Computed values

compound, system, functional, remark, highest filled level relative to the polar Pca21 phase's (aligned at the anions) [eV], lowest empty level relative to the polar Pca21 phase's (aligned at the anions) [eV]
Al/Mo co-doped tetragonal HfO2 (P42/nmc) with 12.5% Al and 6.25% Mo on the cation sites, "zero stress, one Hf26Al4Mo2O64 special quasirandom structure (SQS)", HSE06 on r2SCAN+rVV10 geometries, "not checked against measurements; the tetragonal cell is distorted, and is tetragonal only on average", -0.14, 0.28